Calculated properties

Ge–H bond rupture by F⁻(aq) in the Ge model cluster GeH(GeH3)F–H (plus 3 explicit H2O, etchant conc. 1 M, proceeding associatively) was studied in LC-ωPBE-D3(BJ)/SMD//B3LYP-D4 (remark: this method missed its lab check), where its Gibbs free energy of the product complex relative to the separated reactants at 25 °C equals 9.9 kJ mol⁻¹.
Within ωB97X-D3(BJ), the pre-reactive complex in the gas-phase reaction of NbI5 with CH3CH(CH3)OH forming Nb(CH3CH(CH3)O)I4 and HI (singlet state) is found to have a relative entropy at 298 K and 1 bar (vs. separated reactants) of -171.9 J/(mol K) and a Hirshfeld partial charge summed over the first reactant's atoms of -0.16 e.
Within r2SCAN on HSE06 geometries, Ti on Ga's site in zinc-blende GaAs (F-43m) (charge -1, spin 1, about Td symmetry, nucleus: As with 4 Ga at 2.44 to 2.45 Å, 6.21 Å from the atom with the most spin, mean of 12 alike) is found to have a CQ(⁷⁵As) of -9.16 MHz and a net spin within the atom's Voronoi cell of 0.003 electrons.
Within r2SCAN+rVV10, the reaction 1/2 F2(g) → F(surface) on Ir(111), with a quarter layer of O in fcc hollows (2×2), after adsorbing 3.9 F per nm² (1.02 nm² cell) (remark: this method missed its lab check) is found to have an average reaction energy from zero to this coverage of -2.71 eV.
Within rev-vdW-DF2, an ordered monolayer of the alkyne C14H26 (Ge-H* + R-C≡CH → Ge-CH=CHR*, R = dodecyl) on Ge(111), with one H on each top Ge atom (3.61 molecules per nm², 1 per cell) (remark: this kind of calculation missed its lab check; such tilts were far too large) is found to have a tail tilt angle θ from the surface normal of 52 degrees.
Within harmonic transition-state theory on optB88-vdW//rev-vdW-DF2, the reaction Al(N(CH3)2)2(EtCp)* → Al(N(CH3)2)2* + (EtCp)* on Al-terminated RuAl(100) (remark: the same calculation in rev-vdW-DF2 missed its lab check on barriers; an adsorbate's ring lies on the surface, and has nearly left its metal) is found to have a 200 °C forward rate constant, log10(k/s⁻¹) of 8.2, a 300 °C forward rate constant, log10(k/s⁻¹) of 9.2 and a 400 °C forward rate constant, log10(k/s⁻¹) of 10.0.
An In atom (bonded to 5 O; 2.80 Å from the defect) at interstitial H (charge +1; as a hydroxyl; nearest metals Ga at 2.4 Å, Ga at 2.4 Å, In at 2.8 Å, In at 2.9 Å and Ga at 3.0 Å) in amorphous In-Ga oxide (In:Ga = 1:1) was studied in HSE06 on r2SCAN geometries (remark: such values missed their lab check, which had only other elements; a learned potential made the glass; includes a lasting rearrangement of the glass), where its indium-115 quadrupolar coupling C_Q equals 135 MHz.
Within r2SCAN+rVV10, a free-standing (010) film of 12 cation layers cut from θ (C2/m) Al2O3 (indexed on a 11.8 × 2.9 × 5.6 Å cell, bare) (remark: not checked against measurements) is found to have an average bond length d_avg of surface O coordinated to 2 metal atoms of 1.75 angstrom, an average Bader charge of 2-fold coordinated surface O of -1.62 e, an average bond length d_avg of surface O coordinated to 3 metal atoms of 1.85 angstrom and an average Bader charge of 3-fold coordinated surface O of -1.66 e.
Li on Ga's site in β-Ga2O3 (C2/m) (charge +1, spin 3/2, on the Ga site with 4 O at a mean 1.84 Å, about Cs symmetry, nucleus: Ga with 4 O at 1.83 to 1.86 Å, 5.33 Å from the atom with the most spin) was studied in HSE06 hybrid DFT (remark: the ground state is unsure; the isotropic part lacks core polarization), where its isotropic hf interaction constant a of ⁶⁹Ga equals -12.7 MHz and its ⁶⁹Ga anisotropic hyperfine parameter b (A∥ = a + 2b) equals 0.31 MHz.
Within r2SCAN+rVV10, the band of the skeletal bend at CH bonded to two C and Hf (mixed with the skeletal bend at Hf bonded to five C and three O; bend of CH bonded to two C and Hf; 2 modes per cell) at the reacting site after the step O-H* + (O)2Hf(C5H5)(NMe2)* → (O)3Hf(C5H5)* + HNMe2 (earlier: HfCp(NMe2)3 binds at O-H and loses NMe2 as HNMe2, then the grafted group loses NMe2 as HNMe2 to another O-H) on amorphous SiO2 surface model (OH coverage = 4.1 nm⁻²) (cell covering 1.5 square nanometres) (remark: one small patch, and a learned potential made the glass; the product may have lower forms) is found to have a participation of the named motion in the band of 54 %.
Within DFT (PBEsol), Sn substituting for Ti at the (131) twin boundary in C54 TiSi2 (one solute atom per 0.73 nm², with a the shortest axis and c the longest) (remark: not checked against measurements) is found to have a minimum segregation energy over all sites, relative to a substitutional site in bulk TiSi2 (negative if bound) of -0.50 eV.
Within r2SCAN meta-GGA, an In atom (bonded to 5 O; to 4 O without the defect; 3.26 Å from the defect) at an O vacancy (charge +2; the missing O was bonded to 1 In and 2 Ga; nearest metals In at 1.9 Å, Ga at 2.0 Å, Ga at 2.6 Å, Ga at 2.7 Å and In at 3.3 Å) in non-crystalline In-Ga oxide of metal composition In:Ga = 1:5 (remark: not checked against measurements; a learned potential made the glass; includes a lasting rearrangement of the glass; without the cell's charged background, about 0.2 eV higher per unit of positive charge; with the core hole its sign may differ) is found to have an In 1s BE shift (initial state only) vs. mean In BE of the defect-free film of 0.34 eV and a ΔEB(In 1s, initial state) with respect to the same site in the defect-free cell of 0.28 eV.
Within RPBE, HBr on p(2×2)-O/Pt(111), 0.25 ML O in fcc hollows (coverage 0.94 per nm², reacted: split into Br (on Pt) and H (on O), 1 Br-H bond opened) (remark: not checked against measurements; other products may be lower) is found to have an E_ads for reactive adsorption from the gas phase (negative if exothermic) of -0.59 eV.
Within RPBE on rescaled r2SCAN geometries, cleavage on the (010) plane of ZrSi2 (Cmcm) (C49 structure, axes c < a < b, with a stepped cut in a cell of 3.67 × 7.37 Å) (remark: not checked against measurements) is found to have an ideal work of separation to form two relaxed surfaces in the most favorable configuration found with r2SCAN of 2.73 J m-2.
Within PBEsol on r2SCAN geometries, an La atom dissolved interstitially in amorphous WO3 (EF − E_VBM = Eg/2) (remark: not checked against measurements; a learned potential made the glass) is found to have a q of the most stable charge state of 3 e.
Within r2SCAN meta-GGA, an In atom (bonded to 5 O; 3.52 Å from the defect) at an O vacancy (charge 0; the missing O was bonded to 3 In and 1 Zn; nearest metals In at 2.0 Å, Zn at 2.4 Å, In at 2.5 Å, In at 2.5 Å and In at 3.0 Å) in amorphous InGaZnO_x (In/Ga/Zn molar ratio 1/3/6) (remark: not checked against measurements; a learned potential made the glass; it may ionize in a larger cell; with the core hole its sign may differ) is found to have an In 1s BE shift (initial state only) vs. mean In BE of the defect-free film of -0.07 eV and a ΔEB(In 1s, initial state) with respect to the same site in the defect-free cell of 0.05 eV.